First-principles data

With r²SCAN, we obtain for tetragonal BaLaMnO4 (I4mm) a formation energy of -2.95 eV/atom.

With MS-B86bl, we obtain for MgZn2CdS2Se2 (Pm) a formation energy of -0.79 eV/atom.

Calculations on orthorhombic Na4PdPtH4 (Cmmm) with r2SCAN+SOC yield a formation energy of -0.34 eV/atom.

Calculations on monoclinic NaAgO2 (C2/c) with DFT-LDA yield a formation energy of -0.87 eV/atom.

Calculations on tetragonal SrMgCu (P4/nmm) with r2SCAN+SOC yield a formation energy of -0.03 eV/atom.

With r²SCAN, we obtain for Cd3Al3Bi3SeS2 (Cm) a formation energy of -0.44 eV/atom.

Calculations on tetragonal CaInAlSe4 (I-4) with GGA-PBEsol yield a formation energy of -1.01 eV/atom.

With DFT-LDA, we obtain for Ga2B3As3Sb2 (Imm2) (remark: doubtful: it includes the strain energy of another functional's geometry) a formation energy of 0.15 eV/atom.

Calculations on monoclinic Cu2Ga2SSe3 (C2) with AM05 yield a formation energy of -0.45 eV/atom.

Calculations on Li2SrSnSe4 (I-42m) with BLYP yield a formation energy of -1.28 eV/atom.

With HSE, we obtain for LiIrSe2 (R-3m) a formation energy of -0.74 eV/atom.

Calculations on MoPt2-type CrNi2 with GGA-PBEsol yield a formation energy of -0.04 eV/atom.

Calculations on tetragonal Y3NbRu4 (P4/mmm) with TM yield a formation energy of -0.27 eV/atom.

Calculations on ZnP (P-1) with r²SCAN yield a formation energy of -0.21 eV/atom.

Calculations on monoclinic CsRbO2Cl (Cm) with LAK (remark: doubtful: it includes the strain energy of another functional's geometry) yield a formation energy of -1.41 eV/atom.

With HSE, we obtain for orthorhombic TiMo (Cmm2) (remark: doubtful: it includes the strain energy of another functional's geometry) a formation energy of 0.01 eV/atom.

With HSE, we obtain for hexagonal BaNiCuSi (P-6m2) (remark: doubtful: it includes the strain energy of another functional's geometry) a formation energy of -0.34 eV/atom.

Calculations on orthorhombic NdTeF (Cmme) with r²SCAN (remark: doubtful: it includes the strain energy of another functional's geometry) yield a formation energy of -2.90 eV/atom.

With DFT-LDA, we obtain for tetragonal Sr4CaO5 (I4/m) a formation energy of -3.10 eV/atom.

Calculations on triclinic Mg2Cd2Se2TeS (P1) with DFT-LDA yield a formation energy of -0.85 eV/atom.

Calculations on rhombohedral Cd3Sb2S4Te2 (R-3m) with BEEF-vdW yield a formation energy of -0.39 eV/atom.

With r²SCAN, we obtain for monoclinic In3AlN3As (Cm) a formation energy of -0.30 eV/atom.

Calculations on monoclinic HfTe2Se (P21/m) with r2SCAN+D3(BJ) yield a formation energy of -0.87 eV/atom.

Calculations on tetragonal Y4Cu2LiAgC2 (I4/mmm) with BEEF-vdW yield a formation energy of -0.14 eV/atom.

Calculations on hexagonal BaCaOS (P63mc) with BEEF-vdW yield a formation energy of -2.49 eV/atom.

Calculations on tetragonal Ge5SSe3Te (I4mm) with r2SCAN+SOC yield a formation energy of -0.10 eV/atom.

With optB88-vdW, we obtain for trigonal RbCdSbCl6 (P312) (remark: doubtful: it includes the strain energy of another functional's geometry) a formation energy of -1.40 eV/atom.

With GGA-PBEsol, we obtain for monoclinic CsK2Rb2F5 (C2/m) a formation energy of -2.67 eV/atom.

Calculations on Pb2CdS3 (Immm) with mBEEF (remark: doubtful: it includes the strain energy of another functional's geometry) yield a formation energy of -0.55 eV/atom.

With MACE-MPA-0 (machine-learned potential), we obtain for orthorhombic La3Y3Zn3Mg2Al (Imm2) a formation energy of -0.25 eV/atom.

With mBEEF, we obtain for CsLiSe (P42/mmc) a formation energy of -0.81 eV/atom.

With r²SCAN, we obtain for orthorhombic Sr6Mg3Zn2Cu (Cmmm) a formation energy of -0.05 eV/atom.